Computed values

Fe2 Nd1 Si2 (No. 139) by DFT (r2SCAN) → Nd 5d partial density of states at the Fermi level per eV per Nd atom 0.31, Fe 3d partial density of states at the Fermi level per eV per Fe atom 0.34, Si 3p partial density of states at the Fermi level per eV per Si atom 0.14
ordered W0.25Mo0.75 (No. 8) by DFT (r2SCAN) → W 5d partial density of states at the Fermi level per eV per W atom 0.34, Mo 4d partial density of states at the Fermi level per eV per Mo atom 0.44
Eu2 Lu1 S3 (No. 164) by DFT (r2SCAN) → Eu 5d partial density of states at the Fermi level per eV per Eu atom 0.29, Eu 4f partial density of states at the Fermi level per eV per Eu atom 0.21, Lu 5d partial density of states at the Fermi level per eV per Lu atom 0.56, Lu 4f partial density of states at the Fermi level per eV per Lu atom 0.001, S 3p partial density of states at the Fermi level per eV per S atom 0.048
La3 Si1 Te2 (No. 70) by r²SCAN+rVV10 → La 5d partial density of states at the Fermi level per eV per La atom 0.57, La 4f partial density of states at the Fermi level per eV per La atom 0.075, Si 3p partial density of states at the Fermi level per eV per Si atom 0.10, Te 5s partial density of states at the Fermi level per eV per Te atom 0.002, Te 5p partial density of states at the Fermi level per eV per Te atom 0.059
Hg3 La1 (No. 194) by DFT (r2SCAN) → La 5d partial density of states at the Fermi level per eV per La atom 1.44, La 4f partial density of states at the Fermi level per eV per La atom 0.13, Hg 5d partial density of states at the Fermi level per eV per Hg atom 0.022
Hf3 Zn1 (No. 221) by DFT (r2SCAN) → Hf 5d partial density of states at the Fermi level per eV per Hf atom 0.67, Zn 3d partial density of states at the Fermi level per eV per Zn atom 0.012
Fe1 Mg1 Rh1 (No. 129) by DFT (r2SCAN) → Fe 3d partial density of states at the Fermi level per eV per Fe atom 0.30, Rh 4d partial density of states at the Fermi level per eV per Rh atom 0.29
Mg1 O12 Sr4 Ti3 (No. 229) by DFT (r2SCAN) → Sr 4d partial density of states at the Fermi level per eV per Sr atom 0.034, Ti 3d partial density of states at the Fermi level per eV per Ti atom 0.034, O 2p partial density of states at the Fermi level per eV per O atom 0.57
Cu1 K1 Se1 Te2 Zr1 (No. 63) by r²SCAN+rVV10 → Cu 3d partial density of states at the Fermi level per eV per Cu atom 0.010, Zr 4d partial density of states at the Fermi level per eV per Zr atom 0.079, Te 5s partial density of states at the Fermi level per eV per Te atom 0.00, Te 5p partial density of states at the Fermi level per eV per Te atom 0.015, Se 4p partial density of states at the Fermi level per eV per Se atom 0.011
NbV3C2 (Imma) by DFT (r2SCAN) → Nb 4d partial density of states at the Fermi level per eV per Nb atom 0.57, V 3d partial density of states at the Fermi level per eV per V atom 1.03, C 2p partial density of states at the Fermi level per eV per C atom 0.064
C1 N1 Sn1 Ti3 (No. 164) by DFT (r2SCAN) → Ti 3d partial density of states at the Fermi level per eV per Ti atom 0.76, Sn 5s partial density of states at the Fermi level per eV per Sn atom 0.020, Sn 5p partial density of states at the Fermi level per eV per Sn atom 0.16, C 2p partial density of states at the Fermi level per eV per C atom 0.037, N 2p partial density of states at the Fermi level per eV per N atom 0.17
Ca2AgIn8 (P4/mmm) by DFT (r2SCAN) → Ca 3d partial density of states at the Fermi level per eV per Ca atom 0.43, Ag 4d partial density of states at the Fermi level per eV per Ag atom 0.085, In 5s partial density of states at the Fermi level per eV per In atom 0.12, In 5p partial density of states at the Fermi level per eV per In atom 0.38
Y6BSe5 (C2/m) by DFT (r2SCAN) → Y 4d partial density of states at the Fermi level per eV per Y atom 0.65, B 2p partial density of states at the Fermi level per eV per B atom 0.10, Se 4p partial density of states at the Fermi level per eV per Se atom 0.062
Cr1 Ga1 Mn1 Pt1 (No. 216) by DFT (r2SCAN) → Cr 3d partial density of states at the Fermi level per eV per Cr atom 1.37, Mn 3d partial density of states at the Fermi level per eV per Mn atom 0.30, Pt 5d partial density of states at the Fermi level per eV per Pt atom 0.49, Ga 4s partial density of states at the Fermi level per eV per Ga atom 0.047, Ga 4p partial density of states at the Fermi level per eV per Ga atom 0.43
Co1 Ga2 Sc1 (No. 62) by DFT (r2SCAN) → Sc 3d partial density of states at the Fermi level per eV per Sc atom 0.77, Co 3d partial density of states at the Fermi level per eV per Co atom 0.88, Ga 4s partial density of states at the Fermi level per eV per Ga atom 0.030, Ga 4p partial density of states at the Fermi level per eV per Ga atom 0.28
Ga4 La3 Ru2 (No. 12) by DFT (r2SCAN) → La 5d partial density of states at the Fermi level per eV per La atom 0.45, La 4f partial density of states at the Fermi level per eV per La atom 0.067, Ru 4d partial density of states at the Fermi level per eV per Ru atom 0.46, Ga 4s partial density of states at the Fermi level per eV per Ga atom 0.035, Ga 4p partial density of states at the Fermi level per eV per Ga atom 0.28